Formula & Space group & System & Method & Remark & top zone-centre optical mode [cm-1] \\
\hline
C3H6NSb & C2/c & at 3 GPa & rVV10 & without LO-TO splitting & 3120 \\
ScHfAu4Si2 & Amm2 & - & SevenNet-0 (machine-learned potential) & doubtful: it relaxed to a cell whose proportions differ from the given one's by over 8%; without LO-TO splitting & 290 \\
C6H2F4O2 & P21/c & +1% biaxial strain in the (010) plane & r²SCAN+D3(BJ) & without LO-TO splitting & 3459 \\
Sn3CdS2Se2 & R-3m & - & MACE-MPA-0 (machine-learned potential) & without LO-TO splitting & 215 \\
MgMn2SSe2 & Imm2 & - & MACE-MPA-0 (machine-learned potential) & not the ground state; without LO-TO splitting & 296 \\
Zn$_{4}$MgSTe$_{4}$ & I-4m2, no. 119 & - & SevenNet-l3i5 (machine-learned potential) & without LO-TO splitting & 269 \\
Ni$_{7}$CoSi$_{2}$Ge$_{2}$ & Pm, no. 6 & - & PET-OMat-S (machine-learned potential) & without LO-TO splitting & 381 \\
Ti$_{5}$Rh intermetallic & C2/m, no. 12 & - & MACE-MPA-0 (machine-learned potential) & without LO-TO splitting & 257 \\